Crystal	Symmetry	Case	Method	Remark	Result
Ge2 Pt6 Si1	No. 174	(11$\bar{2}$0) in-plane biaxial strain of -0.8%	r²SCAN	-	density of states N(E) averaged over approximately E$_{F}$ ± 0.2 eV 0.190 states/eV per atom; total energy per atom referenced to zero strain 0.286 meV atom⁻¹; average of the two in-plane principal stresses (tension taken as positive) -0.467 GPa
Al4 Mo3 Ti3	No. 38	+3.38% shear deformation between [001] and [100]	optB88-vdW	-	density of states N(E) averaged over approximately E$_{F}$ ± 0.2 eV 0.466 states/eV per atom; total energy per atom referenced to zero strain 6.374 meV atom⁻¹; τ$_{shear}$ 3.812 GPa
Pt1 Si1	No. 119	-	GGA-PBEsol	-	density of states N(E) averaged over approximately E$_{F}$ ± 0.2 eV 0.458 states/eV per atom
Mn2FeCo	P4mm	+1.5% biaxial strain in the (110) plane, other dimensions held	GGA-PBEsol	-	density of states N(E) averaged over approximately E$_{F}$ ± 0.2 eV 0.938 states/eV per atom; Fermi-surface average of v$_{F}$ 1.899 10⁵ m/s; DOS spin polarization near E$_{F}$ 56.41 %; largest local spin magnetic moment μ$_{spin}$ 2.622 μ_B
C2 Si3	No. 8	-	GGA-PBEsol	-	density of states N(E) averaged over approximately E$_{F}$ ± 0.2 eV 0.132 states/eV per atom
Ni2 Sc2 Sn1	No. 127	-	LDA (VWN)	-	density of states N(E) averaged over approximately E$_{F}$ ± 0.2 eV 0.660 states/eV per atom
Mn1 Si2 Sr1	No. 139	under 2 GPa	GGA-PBE	doubtful	density of states N(E) averaged over approximately E$_{F}$ ± 0.2 eV 0.653 states/eV per atom
Pb3Si2C3	P3m1	-	GGA-PBE	-	density of states N(E) averaged over approximately E$_{F}$ ± 0.2 eV 0.332 states/eV per atom
C1 Pb1 Si1 Sn1	No. 156	-	MS2	-	density of states N(E) averaged over approximately E$_{F}$ ± 0.2 eV 0.303 states/eV per atom; Fermi-surface average of v$_{F}$ 8.030 10⁵ m/s
Ag2 Sb1	No. 129	-	GGA-PBEsol	-	density of states N(E) averaged over approximately E$_{F}$ ± 0.2 eV 0.357 states/eV per atom
Nb1 Ni1 Si1	No. 216	-	GGA-PBEsol	-	density of states N(E) averaged over approximately E$_{F}$ ± 0.2 eV 0.954 states/eV per atom; Fermi-surface average of v$_{F}$ 3.062 10⁵ m/s
Cu1 Zn1	No. 99	constrained to the MgCu lattice	PBE+D3	doubtful	density of states N(E) averaged over approximately E$_{F}$ ± 0.2 eV 0.305 states/eV per atom